Simulation summary

Within LAK on r2SCAN geometries, InAlP₂ (P-4m2) doped with cadmium to 6.8×10²⁰ cm⁻³ (6.25% of the aluminum sites) (ordered alloy supercell, periodic charge-neutral doping, pristine r2SCAN lattice constants, SOC not included) (remark: the same calculation in HSE06 missed its lab check) is found to have a computed energy gap change of the dopant-free host with an equal number of holes in a homogeneous neutralizing background of 0.024 eV, an optical effective mass of the undoped host with the same number of holes in a jellium background of 0.705 m_e and an unscreened plasma energy of the pristine host with as many holes and a uniform compensating background charge of 1.15 eV.
Within HSE06 on r2SCAN geometries, CdTe (F-43m) with As on 6.25% of the Te sites (9.0×10²⁰ cm⁻³) (periodic array of neutral dopants, at the undoped r2SCAN+rVV10 lattice, no spin-orbit coupling) (remark: this method missed its lab check) is found to have a computed energy gap change of the dopant-free host with an equal number of holes in a homogeneous neutralizing background of 0.003 eV, an absorption-edge blueshift for the pristine host with as many holes and a uniform compensating background of 0.398 eV, an optical effective mass of the undoped host with the same number of holes in a jellium background of 0.616 m_e and an unscreened plasma energy of the pristine host with as many holes and a uniform compensating background charge of 1.42 eV.
Within HSE06 on r2SCAN geometries, 1.4×10²¹ cm⁻³ Mg-doped GaAlAs₂ (P-4m2 host, Al-site dopant fraction 12.5%) (ordered alloy supercell, periodic charge-neutral doping, pristine r2SCAN lattice constants, SOC not included) (remark: this method missed its lab check) is found to have a computed energy gap change of the dopant-free host with an equal number of holes in a homogeneous neutralizing background of -0.009 eV, an absorption-edge blueshift for the pristine host with as many holes and a uniform compensating background of 0.376 eV, an optical effective mass of the undoped host with the same number of holes in a jellium background of 0.494 m_e and an unscreened plasma energy of the pristine host with as many holes and a uniform compensating background charge of 1.95 eV.
AlAs (space group F-43m) doped with Cd to 1.4×10²¹ cm⁻³ (6.25% substitution of Al) (periodically doped with neutral impurities, r2SCAN cell parameters from before doping, excluding SOC) was studied in TASK on r2SCAN geometries (remark: the same calculation in HSE06 missed its lab check), where its computed energy gap change of the dopant-free host with an equal number of holes in a homogeneous neutralizing background equals 0.056 eV, its optical effective mass of the undoped host with the same number of holes in a jellium background equals 0.579 m_e and its unscreened plasma energy of the pristine host with as many holes and a uniform compensating background charge equals 1.80 eV.
bulk ZnSe (F-43m) in which 1.56% of the selenium sites are occupied by iodine (impurity density 3.4×10²⁰ cm⁻³) (periodically doped with neutral impurities, r2SCAN cell parameters from before doping, excluding SOC) was studied in r2SCAN (remark: the same calculation in HSE06 missed its lab check), where its computed bandgap shift of the undoped host with the same number of added electrons and a uniform compensating background equals -0.008 eV, its optical gap widening in a charged cell of the undoped host with as many extra electrons and a uniform positive background equals 0.947 eV, its conductivity effective mass of the undoped host with an equal electron concentration in jellium equals 0.300 m_e and its unscreened plasma frequency of the undoped host with the same number of electrons in a jellium background equals 1.26 eV.
GaSb (F-43m) with Se on 1.56% of the Sb sites (2.7×10²⁰ cm⁻³) (periodic array of neutral dopants, at the undoped r2SCAN+rVV10 lattice, no spin-orbit coupling) was studied in r2SCAN (remark: the same calculation in HSE06 missed its lab check), where its computed bandgap shift of the undoped host with the same number of added electrons and a uniform compensating background equals 0.000 eV.
Within LAK on r2SCAN geometries, bulk AlSb (F-43m) in which 1.56% of the aluminum sites are occupied by beryllium (impurity density 2.7×10²⁰ cm⁻³) (neutral dopants in a periodic supercell, lattice constants fixed at the undoped r2SCAN+rVV10 values, without SOC) (remark: the same calculation in HSE06 missed its lab check) is found to have a computed energy gap change of the dopant-free host with an equal number of holes in a homogeneous neutralizing background of 0.007 eV, an optical effective mass of the undoped host with the same number of holes in a jellium background of 0.406 m_e and an unscreened plasma energy of the pristine host with as many holes and a uniform compensating background charge of 0.953 eV.
Within LAK on r2SCAN+rVV10 geometries, 2H-stacked WSe₂ (P63/mmc) in which zirconium substitutes for 4.17% of the tungsten atoms (impurity density 6.7×10²⁰ cm⁻³) (bulk layered material, ordered neutral dopants, lattice constants fixed at pristine r2SCAN+rVV10 values, SOC neglected) (remark: the same calculation in HSE06 missed its lab check) is found to have a computed energy gap change of the dopant-free host with an equal number of holes in a homogeneous neutralizing background of 0.001 eV.
Within HSE06 on r2SCAN geometries, zinc-blende SiC (3C, F-43m) with 6.25% Se substitution on the C sublattice (3.0×10²¹ dopants/cm³) (periodically doped with neutral impurities, r2SCAN cell parameters from before doping, excluding SOC) (remark: this method missed its lab check) is found to have a computed bandgap shift of the undoped host with the same number of added electrons and a uniform compensating background of -0.203 eV, a conductivity effective mass of the undoped host with an equal electron concentration in jellium of 0.434 m_e and an unscreened plasma frequency of the undoped host with the same number of electrons in a jellium background of 4.38 eV.
Si₃Ge (P-4m2) doped with tellurium to 1.9×10²⁰ cm⁻³ (0.521% of the silicon sites) (long-range-ordered alloy, q = 0 dopant with periodic images, nearest neighbors 2 Si and 2 Ge, r2SCAN lattice of the undoped host, site point group mm2, no SOC) was studied in LAK on r2SCAN geometries (remark: the same calculation in HSE06 missed its lab check; another form is close in energy, and other methods may prefer it), where its computed bandgap shift of the undoped host with the same number of added electrons and a uniform compensating background equals 0.002 eV.
MgZnO2 (Pmc21) with Cl on 3.12% of the O sites (1.3×10²¹ cm⁻³) (ordered alloy, periodic array of neutral dopants, site beside 2 Mg and 2 Zn, at the undoped r2SCAN lattice, site symmetry m, no spin-orbit coupling) was studied in LAK on r2SCAN geometries (remark: the same calculation in HSE06 missed its lab check; another form is close in energy, and other methods may prefer it), where its computed bandgap shift of the undoped host with the same number of added electrons and a uniform compensating background equals -0.011 eV, its optical gap widening in a charged cell of the undoped host with as many extra electrons and a uniform positive background equals 1.085 eV, its conductivity effective mass of the undoped host with an equal electron concentration in jellium equals 0.504 m_e and its unscreened plasma frequency of the undoped host with the same number of electrons in a jellium background equals 1.90 eV.
BP (F-43m) with S on 3.12% of the P sites (1.3×10²¹ cm⁻³) (periodic array of neutral dopants, at the undoped r2SCAN lattice, no spin-orbit coupling) was studied in r2SCAN (remark: the same calculation in HSE06 missed its lab check), where its computed bandgap shift of the undoped host with the same number of added electrons and a uniform compensating background equals -0.010 eV, its conductivity effective mass of the undoped host with an equal electron concentration in jellium equals 0.413 m_e and its unscreened plasma frequency of the undoped host with the same number of electrons in a jellium background equals 2.11 eV.
hexagonal ZnO (P63mc) in which Ce substitutes for 2.08% of the Zn (dopant concentration 8.8×10²⁰ cm⁻³) (neutral dopants in periodic images, cell of undoped host at r2SCAN, Cs, no SOC) was studied in LAK on r2SCAN geometries (remark: the same calculation in HSE06 missed its lab check; another form is close in energy, and other methods may prefer it; the relaxation didn't fully converge), where its computed bandgap shift of the undoped host with the same number of added electrons and a uniform compensating background equals -0.006 eV, its optical gap widening in a charged cell of the undoped host with as many extra electrons and a uniform positive background equals 1.136 eV, its conductivity effective mass of the undoped host with an equal electron concentration in jellium equals 0.438 m_e and its unscreened plasma frequency of the undoped host with the same number of electrons in a jellium background equals 1.67 eV.
Within r2SCAN, GaAlAs2 (P-4m2) with Zn on 6.25% of the Al sites (6.8×10²⁰ cm⁻³) (ordered alloy, periodic array of neutral dopants, at the undoped r2SCAN lattice, no spin-orbit coupling) (remark: the same calculation in HSE06 missed its lab check) is found to have a computed energy gap change of the dopant-free host with an equal number of holes in a homogeneous neutralizing background of 0.013 eV, an absorption-edge blueshift for the pristine host with as many holes and a uniform compensating background of 0.275 eV, an optical effective mass of the undoped host with the same number of holes in a jellium background of 0.486 m_e and an unscreened plasma energy of the pristine host with as many holes and a uniform compensating background charge of 1.39 eV.
Within HSE06 on r2SCAN geometries, AlP (F-43m) with S on 1.56% of the P sites (3.8×10²⁰ cm⁻³) (periodic array of neutral dopants, at the undoped r2SCAN lattice, no spin-orbit coupling) (remark: this method missed its lab check) is found to have a computed bandgap shift of the undoped host with the same number of added electrons and a uniform compensating background of -0.024 eV, a conductivity effective mass of the undoped host with an equal electron concentration in jellium of 0.371 m_e and an unscreened plasma frequency of the undoped host with the same number of electrons in a jellium background of 1.19 eV.
bulk ZnSe (F-43m) in which 1.56% of the selenium sites are occupied by chlorine (impurity density 3.4×10²⁰ cm⁻³) (periodically doped with neutral impurities, r2SCAN cell parameters from before doping, excluding SOC) was studied in r2SCAN (remark: the same calculation in HSE06 missed its lab check), where its computed bandgap shift of the undoped host with the same number of added electrons and a uniform compensating background equals -0.008 eV, its optical gap widening in a charged cell of the undoped host with as many extra electrons and a uniform positive background equals 0.947 eV, its conductivity effective mass of the undoped host with an equal electron concentration in jellium equals 0.300 m_e and its unscreened plasma frequency of the undoped host with the same number of electrons in a jellium background equals 1.26 eV.
Within HSE06 on r2SCAN geometries, BP (space group F-43m) doped with Se to 2.7×10²¹ cm⁻³ (6.25% substitution of P) (periodically doped with neutral impurities, r2SCAN cell parameters from before doping, excluding SOC) (remark: this method missed its lab check) is found to have a computed bandgap shift of the undoped host with the same number of added electrons and a uniform compensating background of -0.070 eV, a conductivity effective mass of the undoped host with an equal electron concentration in jellium of 0.426 m_e and an unscreened plasma frequency of the undoped host with the same number of electrons in a jellium background of 2.95 eV.
BP (F-43m) with Ge on 3.12% of the B sites (1.3×10²¹ cm⁻³) (periodic array of neutral dopants, at the undoped r2SCAN lattice, no spin-orbit coupling) was studied in r2SCAN (remark: the same calculation in HSE06 missed its lab check), where its computed bandgap shift of the undoped host with the same number of added electrons and a uniform compensating background equals -0.010 eV, its conductivity effective mass of the undoped host with an equal electron concentration in jellium equals 0.413 m_e and its unscreened plasma frequency of the undoped host with the same number of electrons in a jellium background equals 2.11 eV.
bulk CdTe (F-43m) in which 3.12% of the tellurium sites are occupied by iodine (impurity density 4.5×10²⁰ cm⁻³) (neutral dopants in a periodic supercell, lattice constants fixed at the undoped r2SCAN+rVV10 values, without SOC) was studied in LAK on r2SCAN geometries (remark: the same calculation in HSE06 missed its lab check), where its computed bandgap shift of the undoped host with the same number of added electrons and a uniform compensating background equals -0.004 eV.
BAs (F-43m) with Te on 3.12% of the As sites (1.1×10²¹ cm⁻³) (periodic array of neutral dopants, at the undoped r2SCAN lattice, no spin-orbit coupling) was studied in LAK on r2SCAN geometries (remark: the same calculation in HSE06 missed its lab check), where its computed bandgap shift of the undoped host with the same number of added electrons and a uniform compensating background equals -0.009 eV, its conductivity effective mass of the undoped host with an equal electron concentration in jellium equals 0.377 m_e and its unscreened plasma frequency of the undoped host with the same number of electrons in a jellium background equals 2.04 eV.
bulk GaSb (F-43m) in which 1.56% of the gallium sites are occupied by silicon (impurity density 2.7×10²⁰ cm⁻³) (neutral dopants in a periodic supercell, lattice constants fixed at the undoped r2SCAN+rVV10 values, without SOC) was studied in LAK on r2SCAN geometries (remark: the same calculation in HSE06 missed its lab check), where its computed bandgap shift of the undoped host with the same number of added electrons and a uniform compensating background equals -0.003 eV.
bulk InSb (F-43m) in which 1.56% of the indium sites are occupied by zinc (impurity density 2.3×10²⁰ cm⁻³) (neutral dopants in a periodic supercell, lattice constants fixed at the undoped r2SCAN+rVV10 values, without SOC) was studied in LAK on r2SCAN geometries (remark: the same calculation in HSE06 missed its lab check), where its computed energy gap change of the dopant-free host with an equal number of holes in a homogeneous neutralizing background equals -0.001 eV, its absorption-edge blueshift for the pristine host with as many holes and a uniform compensating background equals 0.268 eV, its optical effective mass of the undoped host with the same number of holes in a jellium background equals 0.371 m_e and its unscreened plasma energy of the pristine host with as many holes and a uniform compensating background charge equals 0.915 eV.
Within HSE06 on r2SCAN geometries, Pmc21 MgZnO₂ doped with 1.3×10^21 cm^-3 Ga on Zn sites (6.25% substitution) (ordered alloy supercell, periodic charge-neutral doping, pristine r2SCAN lattice constants, SOC not included) (remark: this method missed its lab check) is found to have a computed bandgap shift of the undoped host with the same number of added electrons and a uniform compensating background of -0.164 eV, an optical gap widening in a charged cell of the undoped host with as many extra electrons and a uniform positive background of 0.994 eV, a conductivity effective mass of the undoped host with an equal electron concentration in jellium of 0.473 m_e and an unscreened plasma frequency of the undoped host with the same number of electrons in a jellium background of 1.96 eV.
Within LAK on r2SCAN geometries, Zn-site-doped ZnO (P63mc, [P]/([P]+[Zn]) = 6.25%, N_P = 2.6×10²¹ cm⁻³) (neutral dopants in periodic images, cell of undoped host at r2SCAN, Cs, no SOC) (remark: the same calculation in HSE06 missed its lab check) is found to have a computed bandgap shift of the undoped host with the same number of added electrons and a uniform compensating background of -0.026 eV, an optical gap widening in a charged cell of the undoped host with as many extra electrons and a uniform positive background of 1.948 eV, a conductivity effective mass of the undoped host with an equal electron concentration in jellium of 0.579 m_e and an unscreened plasma frequency of the undoped host with the same number of electrons in a jellium background of 2.51 eV.